Computed values

We ran r²SCAN on ordered In₀.₇₅Ga₀.₂₅Sb in Pm, monoclinic (remark: without LO-TO splitting) and found that its top zone-centre optical mode is 201 cm-1.
When AlB2-type B₂Zr (ε_[1-100] = -0.8%, uniaxial) is calculated with HSE (remark: without LO-TO splitting), the top zone-centre optical mode is 826 cm-1.
When BiCsLi₄RbSb in Pmm2, orthorhombic (pressure: 4 GPa) is calculated with vdW-DF2 (remark: without LO-TO splitting), the top zone-centre optical mode is 415 cm-1.
We ran r²SCAN on BGa₂P₃ in P3m1, trigonal (biaxial ε∥ = -1.5%, (0001) plane) (remark: without LO-TO splitting) and found that its top zone-centre optical mode is 728 cm-1.
We ran PET-OMAD-S (machine-learned potential) on Ca2Rh2Zn in Immm (remark: without LO-TO splitting) and found that its top zone-centre optical mode is 242 cm-1.
We ran GGA-PBEsol on Li3TbBi2 in P-3m1 (remark: without LO-TO splitting) and found that its top zone-centre optical mode is 373 cm-1.
We ran GGA-PBEsol on CuNb₂OS₅ in P1, triclinic (remark: without LO-TO splitting) and found that its top zone-centre optical mode is 651 cm-1.
When Se₆Sn₂Zr in R-3, rhombohedral (cell parameters taken from TiSn₂Se₆) is calculated with HSE06+D3(BJ) (remark: without LO-TO splitting), the top zone-centre optical mode is 274 cm-1.